Simulation summary

Q: What does DFT (r2SCAN) give for trigonal NiGa2ZrN4 in P3m1?
A: The density is 6.42 g/cm³, the energy above competing phases is 86 meV/atom, the cohesive energy is 5.17 eV/atom and the states at Fermi level is 0.13 per eV per atom.

Task: estimate the DFT (r2SCAN) result for orthorhombic Co3Au in Pccm.
Answer: density 12.27 g/cm³, energy above competing phases 18 meV/atom, cohesive energy 4.38 eV/atom and states at Fermi level 0.77 per eV per atom

Task: estimate the rev-vdW-DF2 result for Hf25Te52 in P-3.
Answer: density 7.96 g/cm³, energy above competing phases 20 meV/atom and states at Fermi level 0.31 per eV per atom

Q: What does DFT (r2SCAN) give for triclinic Cu9Ge in P-1?
A: The density is 9.08 g/cm³, the energy above competing phases is 6 meV/atom, the cohesive energy is 3.89 eV/atom and the states at Fermi level is 0.28 per eV per atom.